{"formula": "Ac₂BiIrO₈", "sg": "P-1", "xc": "r²SCAN", "average electron effective mass [m₀]": 27.00}
{"formula": "SrSc₂Ni₉", "sg": "R-3m", "xc": "r²SCAN", "magnitude of the Sc quadrupole coupling constant [MHz]": 4.77, "position of the highest-frequency peak in the scandium NQR spectrum [MHz]": 1.02}
{"formula": "TiNi₄P₂", "sg": "P4₂/mnm", "xc": "r²SCAN", "calculated electronic band gap [eV]": 0.00}
{"formula": "Pt₁₂Zn₃Ga", "sg": "P4/mmm", "xc": "r²SCAN", "Pt 5d partial density of states at the Fermi level per eV per Pt atom": 0.85, "Zn 3d partial density of states at the Fermi level per eV per Zn atom": 0.019, "Ga 4s partial density of states at the Fermi level per eV per Ga atom": 0.16, "Ga 4p partial density of states at the Fermi level per eV per Ga atom": 0.11}
{"formula": "K₂ScUSe₄", "sg": "P2/m", "xc": "r²SCAN+rVV10", "average Bader volume of K [Å3]": 21.2, "average Bader volume of Sc [Å3]": 11.5, "average Bader volume of U [Å3]": 22.2, "average Bader volume of Se [Å3]": 37.0}
{"formula": "SrCr(PO₄)₂", "sg": "C2/m", "xc": "HSE", "calculated Eg^dir [eV]": 1.91}
{"formula": "C8H7NO6", "sg": "P21/m", "xc": "HSE", "calculated Eg^dir [eV]": 4.29, "calculated Eg (with SOC) [eV]": 4.23}
{"formula": "Ca2YSc", "sg": "P4mm", "xc": "r²SCAN", "relative change in magnetic moment per unit volumetric strain, (dM/M)/(dV/V)": 0.98, "hydrostatic bulk modulus [GPa]": 26.9}
{"formula": "Ni5InSi", "sg": "P4/mmm", "xc": "r²SCAN", "Ni 3d partial density of states at the Fermi level per eV per Ni atom": 0.80, "In 5s partial density of states at the Fermi level per eV per In atom": 0.096, "In 5p partial density of states at the Fermi level per eV per In atom": 0.13, "Si 3p partial density of states at the Fermi level per eV per Si atom": 0.31}
{"formula": "Ca2IrCu3Ga4", "sg": "P-4m2", "xc": "r²SCAN", "Ir 5d PDOS per atom integrated over occupied states": 8.2, "centroid of the occupied Ir 5d PDOS (EF = 0) [eV]": -2.69, "Cu 3d PDOS per atom integrated over occupied states": 9.7, "centroid of the occupied Cu 3d PDOS (EF = 0) [eV]": -3.38, "Ga 4s PDOS per atom integrated over occupied states": 1.3, "centroid of the occupied Ga 4s PDOS (EF = 0) [eV]": -6.52}
{"formula": "VCuZn", "sg": "Cmme", "xc": "r²SCAN", "magnitude of the Cu quadrupole coupling constant [MHz]": 5.76, "position of the highest-frequency peak in the copper NQR spectrum [MHz]": 2.89, "Vzz(Zn) [×10²¹ V/m²]": 1.42, "asymmetry parameter η of the Zn EFG tensor": 0.69, "magnitude of the Zn quadrupole coupling constant [MHz]": 4.20, "position of the highest-frequency peak in the zinc NQR spectrum [MHz]": 1.17}
{"formula": "Ir4Zn2InSn", "sg": "P4/mmm", "xc": "r²SCAN", "distance between the nearest iridium and tin atoms [angstrom]": 2.69, "distance between the nearest iridium and zinc atoms [angstrom]": 2.69, "distance between the nearest iridium and indium atoms [angstrom]": 2.72}